DFT results

| Compound | System | Method | Shortest bond from adsorbate F to surface Si [Å] |
|---|---|---|---|
| F on IrSi(011) (b < a < c), Si-terminated and precovered with 5.1 Cl adatoms/nm² | 1.57 nm² surface supercell | rev-vdW-DF2 | 1.61 |